Computed values

crystal & symmetry & method & result & experiment \\
\hline
Ge$_{2}$SSe & No. 11 & r2SCAN+rVV10 & mass per unit volume 4.77 g/cm3; decomposition energy (negative if stable) 30 meV atom⁻¹; atomisation energy per atom 3.70 eV atom⁻¹ & - \\
AsBeNa & No. 194 & r2SCAN+rVV10 & mass per unit volume 3.21 g/cm3; decomposition energy (negative if stable) -115 meV atom⁻¹; atomisation energy per atom 3.22 eV atom⁻¹ & density = 3.16 g/cm³ (Ni2In type, directly measured density) \\
Bi$_{3}$In$_{5}$ & No. 140 & DFT (PBEsol) & mass per unit volume 8.94 g/cm3; decomposition energy (negative if stable) 28 meV atom⁻¹; electronic density of states at the Fermi level N(E$_{F}$) 0.51 per eV per atom & - \\
Hg$_{2}$INaO$_{2}$ & No. 180 & r2SCAN+rVV10 & mass per unit volume 7.63 g/cm3; decomposition energy (negative if stable) -28 meV atom⁻¹; atomisation energy per atom 2.45 eV atom⁻¹ & - \\